First-principles data

Compound & System & Theory & Remark & Maximum total electron-impact ionization cross section [Å²] & E(σ$_{max}$) for electron-impact ionization [eV] \\
\hline
gaseous SiMe3(tBu) & name: (tert-butyl)trimethylsilane & binary-encounter-Bethe (BEB) theory on Hartree-Fock orbitals with an ωB97M-V threshold & not checked against measurements & 22.6 & 73 \\